Calculated properties

r2SCAN+rVV10 predicts that a neutral Sb atom on N's site in clean AlN(000-1) with a 2×2 Al-adatom reconstruction (surface supercell of 1.00 nm²) (remark: this method missed its lab check; includes a rearrangement of the surface) has a segregation energy E(adatom-bearing top-layer site) − E(atomic layer 5) of -6.19 eV, a ΔE_seg, 5th atomic layer → threefold outermost-layer site (< 0 if favourable) of -5.38 eV and a relative energy of the impurity in the third vs. the fifth atomic layer (negative if the third is more stable) of -2.66 eV.